CaIrGaSn (space group Cmc21), at 2 GPa; GGA-PBEsol; density of states within about 0.2 eV of the Fermi level 0.477 states/eV per atom
In₂AsP (space group P4/mmm); r2SCAN meta-GGA; density of states within about 0.2 eV of the Fermi level 0.556 states/eV per atom
Lu2O2Cl5 (space group Cmmm); r2SCAN+SOC; density of states within about 0.2 eV of the Fermi level 1.478 states/eV per atom
Ni5AlSe2 (space group I4/mmm), +0.75% biaxial strain in the (001) plane; r2SCAN+D3(BJ); density of states within about 0.2 eV of the Fermi level 0.538 states/eV per atom; energy relative to the unstrained cell 0.787 meV/atom; mean in-plane stress, positive in tension 1.194 GPa
Au₂CuSn (space group P4/mmm); GGA-PBEsol; density of states within about 0.2 eV of the Fermi level 0.314 states/eV per atom; mean Fermi velocity 10.12 10⁵ m/s; shear modulus (Hill average) 18.31 GPa; Young's modulus (Hill average) 52.46 GPa; elastic constant C11 159.9 GPa; elastic constant C12 110.3 GPa
ReFe₂Si₃ (space group Cmmm); GGA-PBEsol; density of states within about 0.2 eV of the Fermi level 0.667 states/eV per atom; spin polarisation near the Fermi level -35.93 %; shear modulus (Hill average) 98.63 GPa; Young's modulus (Hill average) 252.3 GPa; largest spin moment on one atom 1.539 μB; magnetocrystalline anisotropy (positive for an easy axis) -0.233 meV/atom
Au₃Cu (space group Pmmn); HSE06 hybrid DFT; density of states within about 0.2 eV of the Fermi level 0.254 states/eV per atom
MnFe2PtNi4 (space group P4/mmm); r2SCAN meta-GGA; density of states within about 0.2 eV of the Fermi level 0.599 states/eV per atom; spin polarisation near the Fermi level -50.76 %; largest spin moment on one atom 3.612 μB; orbital moment of the most magnetic element 0.011 μB
HfTiNbSn (space group P4mm), +1.6% biaxial strain in the (001) plane, other dimensions held; r2SCAN meta-GGA; density of states within about 0.2 eV of the Fermi level 0.655 states/eV per atom; mean Fermi velocity 3.837 10⁵ m/s; energy relative to the unstrained cell 8.679 meV/atom; mean in-plane stress, positive in tension 4.296 GPa
Mn (space group P63/mmc); optB88-vdW; density of states within about 0.2 eV of the Fermi level 1.346 states/eV per atom
LaZn₂GeC (space group Cmcm), ε_biax = -0.8% in the (001) plane; GGA-PBEsol; density of states within about 0.2 eV of the Fermi level 0.413 states/eV per atom; energy relative to the unstrained cell 1.118 meV/atom; mean in-plane stress, positive in tension -1.226 GPa
TiNi₂ (space group Fd3̄m); BLYP; density of states within about 0.2 eV of the Fermi level 1.432 states/eV per atom